Simulation summary

r2SCAN+rVV10 gives one Cl2 molecule in amorphous Si28B6P4O75 (BPSG, 3 B : 2 P : 14 Si) (remark: not checked against measurements; the glass is a bond-switching model) an energy of solution at the energetically preferred site (w.r.t. the free gas, negative means bound, median of 5 model cells) of -0.49 eV and an E_sol + ΔZPE (lowest-energy site, free-gas reference, negative if bound, median of 5 cells) of -0.46 eV.

rev-vdW-DF2 predicts that the CH3N(CH3)CH2C(CH2)O + O → CH3N(CH3)CHC(CH2)O + OH reaction with all species adsorbed on Cu(111) (remark: not checked against measurements) has a reaction energy relative to isolated adsorbed species, without coadsorbate interactions of -0.16 eV.